Calculated properties

formula, case, theory, remark, segregation energy from its most stable site in bulk Mo (negative if bound) (mean per solute atom) [eV]
N in the asymmetric 52.2° Σ75 (3 -4 0)/(2 -11 10) boundary of a bcc Mo bicrystal, "lowest configuration found in the search, areal density 2.69 solute atoms/nm²", r²SCAN, not checked against measurements, -2.05